Within DFT (LDA), CoNiPt2 [P4/mmm] is found to have a N(E) within ~0.4 eV of EF of 1.406 states/eV per atom, a spin polarisation of the electronic states near the Fermi level of -48.61 %, a maximum spin magnetic moment on a single atom of 1.814 μ_B, a MAE per atom (> 0 for easy axis) of 0.954 meV/atom, a magnetocrystalline anisotropy energy per unit volume (positive values favor an easy axis) of 11.85 MJ/m³ and an orbital moment m_orb of the most strongly magnetic element of 0.115 μ_B. Within DFT (r2SCAN), a neutral Ag-on-Cu antisite in L12 AgCu3 [Pm-3m] (32-atom cell) is found to have a N(E) within ~0.4 eV of EF of 0.291 states/eV per atom. Co substituting for In in rock-salt InN [Fm-3m] (1 in 16) was studied in DFT-PBEsol, where its N(E) within ~0.4 eV of EF equals 0.179 states/eV per atom. P substituting for S (site 2 of 2) in Cu2HgSnS3Te [Cm] (1 in 12) was studied in DFT (r2SCAN), where its N(E) within ~0.4 eV of EF equals 0.298 states/eV per atom. Within DFT-PBEsol, Ni2Cu13 [P-1] is found to have a N(E) within ~0.4 eV of EF of 0.425 states/eV per atom. Ca2AuCu3Ge4 [#115] was studied in r2SCAN+SOC, where its N(E) within ~0.4 eV of EF equals 0.359 states/eV per atom. Within BEEF-vdW, an aluminum-on-germanium substitution (AlGe) (site 2 of 3) in Ge3Sb2SeTe5 [#1] (1 in every 9 substituted) is found to have a N(E) within ~0.4 eV of EF of 0.288 states/eV per atom. An aluminum-on-platinum substitution (AlPt) (site 1 of 5) in NbPt12Zn3 [#123] (1 in every 24 substituted) was studied in r2SCAN+SOC, where its N(E) within ~0.4 eV of EF equals 0.621 states/eV per atom. Within DFT-PBEsol, CrWOs6 [#164] is found to have a N(E) within ~0.4 eV of EF of 0.794 states/eV per atom. Within HISS, Co2Al3Si [Fd-3m] is found to have a N(E) within ~0.4 eV of EF of 0.226 states/eV per atom, an arithmetic mean of the Voigt and Reuss shear moduli of 118.4 GPa, a VRH-averaged elastic modulus E of 291.7 GPa, a C11 of 345.4 GPa, a C12 of 98.90 GPa and a C44 of 115.3 GPa. Within DFT (r2SCAN), a neutral vacancy on the carbon sublattice (VC) (site 3 of 7) in Hf3Nb3TiC7 [#8] (supercell size: 42 atoms) is found to have a N(E) within ~0.4 eV of EF of 0.209 states/eV per atom. Cu8P [#139] was studied in vdW-DF, where its N(E) within ~0.4 eV of EF equals 0.302 states/eV per atom.